compound, space group, case, method, mean density of states in a window of roughly ±0.2 eV centred on E_F [states/eV per atom]
Ti3CuGa3, "C2/m, #12", "(100) surface plane, film thickness 9.8 Å", MS1, 0.890